According to PET-OMAD-S (machine-learned potential), K₄Sr₃CdBi₄ (I-42m, no. 121) has a formation energy of -0.59 eV per atom. According to MACE-MPA-0 (machine-learned potential), SrAgZnSi₂ (I-4m2, no. 119) has an elastic constant C44 of 44.20 GPa, a Poisson's ratio (Hill average) of 0.252, a longitudinal speed of sound in a polycrystal of 4.612 km/s, a transverse speed of sound in a polycrystal of 2.657 km/s and an elastic Debye temperature of 323.3 K. At the DFT-r2SCAN level, the (110) surface of RuCo2Al3 (P4/mmm) (6.1 Å film) (remark: doubtful: the cells may be in different spin or electronic states, so their differences needn't come from the stated change) shows a surface energy of 2.43 J/m². At the SevenNet-l3i5 (machine-learned potential) level, a (110)-oriented ScPd₂Ga surface (Fm-3m, no. 225) (t_film = 15.6 Å) shows a surface energy of 0.93 J/m². When undoped AgAlSe2 (chalcopyrite, I-42d) is measured, the band gap is 2.55 eV. According to DFT-HSE06, ruthenium replacing silver (Ru_Ag) in chalcopyrite silver aluminium diselenide (I-42d, no. 122) (site fraction 1/10) has a calculated widest gap near the Fermi level of 1.558 eV, a calculated gap between filled and empty levels of 1.558 eV, a net spin moment of the cell of 3 μB and a largest spin moment on one atom of 2.284 μB. At the DFT-r2SCAN level, a (010)-oriented Co₄PdNi surface (Amm2, no. 38) (t_film = 7.6 Å) shows a work function of 4.42 eV. At the WC level, a (010)-oriented CdPbAsP surface (Cc, no. 9) (t_film = 8.6 Å) shows an ionization energy of 4.93 eV. At the DFT-r2SCAN level, AuCuSn (P4/nmm, no. 129) (remark: doubtful) shows a density of states within about 0.4 eV of the Fermi level of 0.317 states/eV per atom. At the PET-OMAD-S (machine-learned potential) level, Pb₂SnSSe₂ (Imm2, no. 44) shows a formation energy of -0.50 eV per atom. According to DFT-HSE06, the (10-10) surface of Cs5CuAs2 (R-3m) (7.1 Å film) has a calculated band gap of 0.00 eV. At the DFT (LDA) level, a neutral silicon vacancy (V_Si) in Pt₅AgSi (P4/mmm, no. 123) (28-atom supercell) shows a density of states within about 0.4 eV of the Fermi level of 0.798 states/eV per atom. At the DFT-PBEsol level, a (001)-oriented KGaSe₂ surface (C2/c, no. 15) (t_film = 21.4 Å) shows a calculated band gap of 2.39 eV.